Crystal, Space group, Case, Method, Remark, Free-to-bound emission linewidth at 0 K (hole capture in charge state -1) [eV]
orthorhombic hafnium oxide, Pca2_1, "F substituting for O, on the O site with 3 Hf neighbours at a mean 2.10 Å, net spin 1 μB at charge 0 and 0 μB at charge -1, in a metastable form at charge 0", DD-r2SCAN, one charge is never the lowest (negative U); such values missed their lab check, 0.48